Simulation summary

Q: What does r²SCAN+U give for tetragonal Ba3CoO5 (space group I4/mcm, no. 140)?
A: The bulk modulus B_0 is 78 GPa.

Q: What does r²SCAN+rVV10 give for monoclinic (H3O)3Cd3(HCl)3I6ClF2 (space group Cm, no. 8)?
A: The bulk modulus B_0 is 16 GPa.

Q: What does DFT (r2SCAN) give for rhombohedral Rb6OSeF2 (space group R-3, no. 148)?
A: The bulk modulus B_0 is 15 GPa.

Q: What does r²SCAN+rVV10 give for BiGaHf2Ti4O16 (space group P2/c)?
A: The bulk modulus B_0 is 197 GPa.

Q: What does DFT (r2SCAN) give for monoclinic Cr2B2P (space group C2/m, no. 12)?
A: The bulk modulus B_0 is 112 GPa.

Q: What does DFT (r2SCAN) give for tetragonal Ba4Bi2O (space group I4mm, no. 107)?
A: The bulk modulus B_0 is 32 GPa.

Q: What does r²SCAN+rVV10 give for tetragonal Sr4AsTe2Br (space group I4/mmm, no. 139)?
A: The bulk modulus B_0 is 35 GPa.

Q: What does DFT (r2SCAN) give for Ag2CdSiS4 (space group Pc)?
A: The bulk modulus B_0 is 60 GPa.

Q: What does DFT (r2SCAN) give for monoclinic Li2Cu2SiTe3Se (space group Cm, no. 8)?
A: The bulk modulus B_0 is 48 GPa.

Task: estimate the DFT (r2SCAN) result for triclinic Te20O41 (space group P1, no. 1).
Answer: bulk modulus B_0 27 GPa

Task: estimate the DFT (r2SCAN) result for orthorhombic Li2Cu8Mg2As4S13 (space group I222, no. 23).
Answer: bulk modulus B_0 54 GPa

Task: estimate the DFT (r2SCAN) result for Zr6Zn7Al13 (space group Cmmm).
Answer: bulk modulus B_0 108 GPa

Task: estimate the r²SCAN+rVV10 result for trigonal CsAlWSi2N5 (space group P3m1, no. 156).
Answer: bulk modulus B_0 37 GPa

Task: estimate the r²SCAN+rVV10 result for rhombohedral Li2VF6 (space group R-3, no. 148).
Answer: bulk modulus B_0 41 GPa

Q: What does DFT (r2SCAN) give for hexagonal Ni2AsTe2 (space group P6_3/mmc, no. 194)?
A: The bulk modulus B_0 is 32 GPa.

Task: estimate the DFT (r2SCAN) result for cubic Gd3GaO (space group Pm-3m, no. 221).
Answer: bulk modulus B_0 85 GPa